First-principles data

| crystal | space group | system | theory | remark | result |
|---|---|---|---|---|---|
| TaZn$_{4}$ | P4/mmm, No. 123 | no spin | r2SCAN | - | crystal density 9.87 g cm⁻³; crystal binding energy relative to isolated atoms 2.84 eV/atom; density of states at the Fermi energy 0.24 per eV per atom |
| NiBi$_{2}$ | Fm$\bar{3}$m, No. 225 | - | r2SCAN+rVV10 | - | net magnetic moment μ 0.00 μB/atom |
| Li$_{4}$Pt$_{2}$PbSi | I$\bar{4}$2d, No. 122 | no spin | r2SCAN | - | crystal density 9.24 g cm⁻³; crystal binding energy relative to isolated atoms 3.77 eV/atom; density of states at the Fermi energy 0.29 per eV per atom |
| KAg$_{2}$MoF$_{6}$ | R$\bar{3}$, No. 148 | - | r2SCAN+U | the magnetic order is undecided | net magnetic moment μ 0.30 μB/atom |